1. SiC (P63mc), Al on Si's site at the C core of the Frank partial of vacancy type, 4H polytype, Burgers vector 1/4[0001], line along ⟨11-20⟩, fault plane (0001), lowest core structure found, one defect per 12.3 Å of line: r²SCAN d_NN(Al) at the dislocation core, q = -1 1.94 Å, Löwdin Q(Al), core site, charge state -1 0.78 e, distance from the dislocation core center to the most stable site, q = -1 2.5 Å, excess Voronoi volume of its most stable site in the clean dislocation core, for charge state -1 10.4 %